Computed values

C$_{10}$H$_{14}$MgN$_4$O$_8$ in P-1
functional: r2SCAN+rVV10
remark: doubtful
hole eff. mass (directional harmonic avg.): 8.599 m_e

CaMgTeSO$_8$ in P3m1
functional: r²SCAN
remark: doubtful
hole eff. mass (directional harmonic avg.): 4.251 m_e

YSeCl in Pmmn
functional: LDA (VWN)
remark: doubtful
hole eff. mass (directional harmonic avg.): 0.657 m_e

WGeO$_4$ in Pnna, +2% biaxial strain in the (001) plane
functional: r²SCAN
hole eff. mass (directional harmonic avg.): 2.461 m_e
elastic strain energy: 5.663 meV/atom
mean in-plane stress (negative in compression): 3.660 GPa

Mg$_2$Hg$_2$S$_3$Se in R3m
functional: r²SCAN
hole eff. mass (directional harmonic avg.): 0.314 m_e

strontium lanthanum lead oxide (SrLa$_2$PbO$_6$) in R-3
functional: GGA-PBEsol
hole eff. mass (directional harmonic avg.): 1.137 m_e
VRH shear modulus G: 42.13 GPa
E$_{Hill}$: 108.1 GPa
C$_{11}$: 184.2 GPa
C$_{12}$: 84.77 GPa

calcium aluminum tin oxide (CaAl$_2$SnO$_6$) in P-3m1
functional: r2SCAN+D3(BJ)
hole eff. mass (directional harmonic avg.): 1.445 m_e
VRH shear modulus G: 66.90 GPa
E$_{Hill}$: 178.4 GPa
C$_{11}$: 236.0 GPa
C$_{12}$: 115.1 GPa

MgHg2ZnTe4 in P-4m2, +1% uniaxial strain along [001]
functional: GGA-PBEsol
hole eff. mass (directional harmonic avg.): 0.083 m_e
elastic strain energy: 0.263 meV/atom
uniaxial stress (tension positive): 0.263 GPa